Compound & System & Functional & ⁹¹Zr nuclear quadrupole coupling constant (NQCC) [MHz] & Quadrupole asymmetry parameter & Spin-up minus spin-down electron count in the atom's Voronoi cell [electrons] & s-orbital spin population in the atom's PAW sphere [electrons] & Atomic d spin population ρd (PAW sphere) [electrons] \\
\hline
baddeleyite (ZrO2) & defect pair of Ge incorporated on the Zr sublattice and Si incorporated on the Zr sublattice, charge +1, spin 1/2, about C1 symmetry, nucleus: Zr with 7 O at 2.04 to 2.29 Å, 2.19 Å from the atom with the most spin & HSE06 hybrid DFT & -30.0 & 0.26 & -0.003 & -0.001 & -0.004 \\